Calculated properties

transition state for the gas-phase protolysis reaction SiCl2I2 + HI → SiClI3 + HCl, on the singlet potential energy surface; ωB97X-D3(BJ); length of the breaking Si–Cl bond 2.32 Å; Mayer bond order of the breaking Si–Cl bond 0.69; length of the breaking H–I bond 2.03 Å; Mayer bond order of the breaking H–I bond 0.33; Si-I distance (forming bond) 2.75 Å; BO_Mayer(Si–I) of the forming bond 0.70
product complex of the gas-phase reaction MoOCl4 + Si(OH)3(Si(OH)3) → MoO(Si(OH)3)Cl3 + SiCl(OH)3, singlet; second reactant: a molecular model of an oxygen vacancy, which is an Si-Si bond; surface modeled: silica; ωB97X-D3(BJ); Si–Cl distance (bond formed in the reaction) 2.04 Å; silicon-chlorine bond order from Mayer analysis for the bond that the reaction forms 1.18